First-principles data

- the gas-phase protolysis GeCl4 + HN(CH3)2 → GeCl3N(CH3)2 + HCl: ωB97X-D3(BJ) r_Ge–N (new bond in product 1) 1.80 angstrom, Mayer bond order of the first product's new germanium–nitrogen bond 1.08, Hirshfeld atomic charge of germanium in product 1 0.45 e, d(H–Cl) of the new bond in the second product 1.28 angstrom, Mayer's bond order for the new hydrogen-chlorine bond in the second-listed product 0.99
- third intermediate in the aqueous cleavage of the Ge-N bond of GeF3-NHGe(OH)3 (a cluster model of the oxidised surface of a nitride of Ge) by OH⁻, 3 further explicit waters, etchant at 1 mol/L, associative path; at this point: adduct: B3LYP-D4/C-PCM Ge–N distance to the leaving group 1.915 angstrom